DFT results

gas-phase reaction AlH2Et → AlH3 + C2H4 by transition-state theory on ωB97M(2)//PBE0-D3(BJ) (remark: not checked against measurements) -> log10 k∞ (s⁻¹) at 200 °C -1.8, log10 k∞ (s⁻¹) at 300 °C 0.7, log10 k∞ (s⁻¹) at 400 °C 2.5
the gas-phase reaction Zr(NEtMe)4 → Zr(NHMe)(NEtMe)3 + C2H4 by transition-state theory on PBE0-D3(BJ) (remark: not checked against measurements) -> log10 k∞ (s⁻¹) at 200 °C -15.9, log10 k∞ (s⁻¹) at 300 °C -10.8, log10 k∞ (s⁻¹) at 400 °C -7.2
the gas-phase reaction BiH2(hmds) → BiH + SiMe3(NHSiMe3), hmds: bis(trimethylsilyl)amido by transition-state theory on r²SCAN-D4//PBE0-D3(BJ) (remark: not checked against measurements; the products need a change of spin) -> log10 k∞ (s⁻¹) at 200 °C -1.2, log10 k∞ (s⁻¹) at 300 °C 1.3, log10 k∞ (s⁻¹) at 400 °C 3.1
the gas-phase reaction SeH(OiPr) → Se + iPrOH by transition-state theory on ωB97M-V//PBE0-D3(BJ) (remark: not checked against measurements; the products need a change of spin) -> log10 k∞ (s⁻¹) at 200 °C -5.5, log10 k∞ (s⁻¹) at 300 °C -2.2, log10 k∞ (s⁻¹) at 400 °C 0.1
gas-phase reaction TeH(vinyl) → Te + C2H4 by transition-state theory on CCSD(T)//PBE0-D3(BJ) (remark: not checked against measurements; the products need a change of spin) -> log10 k∞ (s⁻¹) at 200 °C -1.8, log10 k∞ (s⁻¹) at 300 °C 0.7, log10 k∞ (s⁻¹) at 400 °C 2.5
gas-phase reaction AlCl2(NiPr2) → AlHCl2 + iPrN=CMe2 by transition-state theory on ωB97M-V//PBE0-D3(BJ) (remark: not checked against measurements; the saddle lies below the separated products) -> log10 k∞ (s⁻¹) at 200 °C -0.9, log10 k∞ (s⁻¹) at 300 °C 1.6, log10 k∞ (s⁻¹) at 400 °C 3.4
the gas-phase reaction BH2(nPr) → BH3 + propene by transition-state theory on CCSD(T)//ωB97M-V (remark: not checked against measurements; the saddle lies below the separated products) -> log10 k∞ (s⁻¹) at 200 °C 3.2, log10 k∞ (s⁻¹) at 300 °C 4.9, log10 k∞ (s⁻¹) at 400 °C 6.0
gas-phase reaction AlH2(SiH3) → AlH + SiH4 by transition-state theory on r²SCAN-D4//PBE0-D3(BJ) (remark: not checked against measurements) -> log10 k∞ (s⁻¹) at 200 °C -6.3, log10 k∞ (s⁻¹) at 300 °C -3.0, log10 k∞ (s⁻¹) at 400 °C -0.8